Computed values

Compound, Space group, System, lab value, Theory, Remark, Result
Ruddlesden–Popper Ba3Sn2O7, -, -, -, AM05, doubtful, hole mass (harmonic mean over directions) 1.422 m_e
PbTe, P63/mmc, -, "PbTe (halite, Fm-3m): hole mass = 0.14 m_e (density-of-states)", GLLB-SC, -, hole mass (harmonic mean over directions) 0.254 m_e
Li2BiSbO4, "Pmma, no. 51", -, -, DFT (PBE), -, hole mass (harmonic mean over directions) 0.550 m_e
CuHFCl, R3m, "+2% biaxial strain in the (0001) plane, other dimensions held", -, DFT-LDA, doubtful, hole mass (harmonic mean over directions) 0.805 m_e
SnGeSi10, "Cm, no. 8", "biaxial ε∥ = -3%, (100) plane", -, DFT (PBE), doubtful: the gap is so narrow that the bands may be inverted, hole mass (harmonic mean over directions) 0.211 m_e
Sc2O2Se, "I4/mmm, no. 139", 5 GPa, -, DFT (PBEsol), -, hole mass (harmonic mean over directions) 0.458 m_e
ZrGeO4, "Pmma, no. 51", -, -, PBE+rVV10L, -, hole mass (harmonic mean over directions) 2.198 m_e
α-SnSe, "Pnma, no. 62", "ε_[100] = +1.5%, uniaxial", "unstrained SnSe (orthorhombic, distorted NaCl, Pnma): hole mass = 0.15 m_e", optB88-vdW, doubtful, hole mass (harmonic mean over directions) 0.231 m_e
SnO (tin oxide), "Pmn21, no. 31", "ε_[001] = -2%, uniaxial", -, revPBE+D3(BJ), doubtful: it relaxed to a cell whose proportions differ from the given one's by over 8%, "hole mass (harmonic mean over directions) 0.995 m_e; energy relative to the unstrained cell 0.560 meV/atom; uniaxial stress, positive in tension -0.750 GPa"
Sn3GeO4, "Cm, no. 8", -, -, DFT-LDA, -, hole mass (harmonic mean over directions) 0.950 m_e
Ge2HfSiO6, "I4mm, no. 107", 6 GPa, -, DFT-LDA, -, hole mass (harmonic mean over directions) 0.611 m_e
InAlSeTe, "P3m1, no. 156", -, -, DFT-LDA, doubtful: the gap is so narrow that the bands may be inverted, hole mass (harmonic mean over directions) 0.318 m_e
δ-MgB2H8, -, "biaxial ε∥ = -0.5%, (100) plane", -, DFT (PBEsol), doubtful, hole mass (harmonic mean over directions) 2.149 m_e
palmierite-type Sr3V2O8, -, -, -, r2SCAN meta-GGA, doubtful, hole mass (harmonic mean over directions) 2.211 m_e
wurtzite SiC, -, strained +2.25% in shear between [1-100] and [0001], "unstrained SiC (alpha, wurtzite, P63mc): hole mass = 1 m_e (300 K)", DFT (PBEsol), -, hole mass (harmonic mean over directions) 0.687 m_e; energy relative to the unstrained cell 2.451 meV/atom; shear stress 3.371 GPa
Sn3S4Se2, -, sheet, -, PBE+D3, -, hole mass (harmonic mean over directions) 0.403 m_e
CsNaSe (cesium sodium selenide), "F-43m, no. 216", -, -, SCAN, doubtful, hole mass (harmonic mean over directions) 2.360 m_e
AlTaO4 (aluminum tantalum oxide), "C2/m, no. 12", "biaxial ε∥ = +0.75%, (001) plane", -, DFT (PBE), doubtful, hole mass (harmonic mean over directions) 2.916 m_e
Ca2AuN, Fm-3m, at 7.5 GPa, -, r2SCAN meta-GGA, -, hole mass (harmonic mean over directions) 0.241 m_e
Cu2S (copper sulfide), "Pn-3m, no. 224", -, "Cu2S (P21/c): hole mass = 1.7 m_e (approximate, p-type bulk)", DFT (PBEsol), -, hole mass (harmonic mean over directions) 0.457 m_e; elastic constant C11 77.74 GPa; elastic constant C12 75.20 GPa; elastic constant C44 -0.40 GPa
Cu4InGa3O8 (copper indium gallium oxide), "P-3m1, no. 164", "biaxial ε∥ = -2%, (10-10) plane", -, DFT (PBEsol), doubtful, hole mass (harmonic mean over directions) 3.506 m_e
Al3SbAs2, "I-4m2, no. 119", -, -, PBE+D3(BJ), -, hole mass (harmonic mean over directions) 0.217 m_e; shear modulus (Hill average) 35.71 GPa; Young's modulus (Hill average) 90.71 GPa; elastic constant C11 121.1 GPa; elastic constant C12 26.96 GPa
GeHfO4, "P-421m, no. 113", -, -, DFT (PBEsol), -, hole mass (harmonic mean over directions) 1.904 m_e; shear modulus (Hill average) 115.7 GPa; Young's modulus (Hill average) 296.0 GPa; elastic constant C11 288.8 GPa; elastic constant C12 181.5 GPa
B3SbAs2, "Imm2, no. 44", -, -, DFT (PBEsol), -, hole mass (harmonic mean over directions) 0.229 m_e